| Crystal | Symmetry | Case | experimental value | Method | Remark | Result |
|---|---|---|---|---|---|---|
| Ag2MgHfSe4 | P-3m1 | - | - | GGA-PBE | - | DOS within ~0.2 eV of E_F 0.465 states/eV per atom |
| AuCuAl | P3m1 | at p = 9 GPa | - | revTPSS | - | DOS within ~0.2 eV of E_F 0.286 states/eV per atom; average Fermi velocity 9.081 10⁵ m/s |
| ordered In0.5Ga0.5Bi | P4/mmm | under biaxial strain of +4.5% in the (001) plane | - | WC | - | DOS within ~0.2 eV of E_F 0.552 states/eV per atom |
| SrFe2TiO6 | R32 | - | - | GGA-PBEsol | not the ground state | DOS within ~0.2 eV of E_F 0.486 states/eV per atom; largest local spin magnetic moment μ_spin 2.469 μB |
| Pd2Au | Cmcm | at p = 8 GPa | - | DFT-LDA | - | DOS within ~0.2 eV of E_F 1.204 states/eV per atom |
| hcp magnesium metal | P63/mmc | - | - | BLYP | doubtful | DOS within ~0.2 eV of E_F 0.388 states/eV per atom |
| ZrMoN2 | R-3m | - | - | r2SCAN+rVV10 | - | DOS within ~0.2 eV of E_F 0.508 states/eV per atom; average Fermi velocity 4.934 10⁵ m/s |
| YCuAs2 | P4/nmm | - | - | GGA-PBE | - | DOS within ~0.2 eV of E_F 0.227 states/eV per atom |
| Ge2Si | I4/mmm | - | - | PW91 | - | DOS within ~0.2 eV of E_F 0.430 states/eV per atom; average Fermi velocity 11.89 10⁵ m/s |
| Ti3AlN4 | C2/m | lattice fixed to that of Sc3AlN4 | - | GGA-PBE | - | DOS within ~0.2 eV of E_F 0.487 states/eV per atom |
| MoReTe4 | Cm | - | - | r2SCAN meta-GGA | - | DOS within ~0.2 eV of E_F 0.419 states/eV per atom |
| TaMoSe3Te | P3m1 | - | - | rSCAN | - | DOS within ~0.2 eV of E_F 0.443 states/eV per atom |
| Hf2GeSiTe2 | P-4m2 | +3% biaxial strain parallel to (001), zero out-of-plane strain | - | GGA-PBEsol | doubtful | DOS within ~0.2 eV of E_F 0.103 states/eV per atom; strain energy 26.60 meV per atom |
| Pb2SnRuO6 | P4/mmm | at p = 9 GPa | - | GGA-PBEsol | - | DOS within ~0.2 eV of E_F 0.344 states/eV per atom; electron spin polarization in an energy window around E_F 12.91 % |
| nickel | - | under biaxial strain of +2.4% in the (111) plane | unstrained Ni (fcc, Fm-3m): ordered moment 0.6 μB (for Ni, 0 K, neutron diffraction) | GGA-PBEsol | - | DOS within ~0.2 eV of E_F 1.796 states/eV per atom; average Fermi velocity 2.694 10⁵ m/s; electron spin polarization in an energy window around E_F -79.72 %; largest local spin magnetic moment μ_spin 0.640 μB |
| Ga3Al2N2As3 | R3m | - | - | DFT-LDA | - | DOS within ~0.2 eV of E_F 0.068 states/eV per atom |